r2SCAN run on Ta₂SrO₆ [No. 55] finished: shear modulus = 65 GPa, Young's modulus = 168 GPa
r2SCAN run on Hf2ZrGeO8 [I-42m] finished: shear modulus = 45 GPa, Young's modulus = 126 GPa
r2SCAN run on Gd3AsS2 [P-3m1] finished: shear modulus = 56 GPa, Young's modulus = 138 GPa
r2SCAN run on CaCu2S2 [P-3m1] finished: shear modulus = 38 GPa, Young's modulus = 98 GPa
r2SCAN run on Ho₃Te₂ [No. 62] finished: shear modulus = 39 GPa, Young's modulus = 99 GPa
r2SCAN run on Th3Ru [Pnma] finished: shear modulus = 27 GPa, Young's modulus = 70 GPa
r2SCAN+U run on Y7HgMn8Te8O48 [P1] finished: shear modulus = 63 GPa, Young's modulus = 165 GPa
r2SCAN run on Co₃Mn₂Ge [No. 164] finished: shear modulus = 116 GPa, Young's modulus = 293 GPa
r2SCAN run on CrHf₅Sb₂ [No. 140] finished: shear modulus = 65 GPa, Young's modulus = 165 GPa
r2SCAN+rVV10 run on CuPtCa [No. 74] finished: shear modulus = 51 GPa, Young's modulus = 133 GPa
r2SCAN run on Zr2GeTe [P63/mmc] finished: shear modulus = 57 GPa, Young's modulus = 145 GPa
r2SCAN run on Al₄Mo₂Zr [No. 139] finished: shear modulus = 90 GPa, Young's modulus = 226 GPa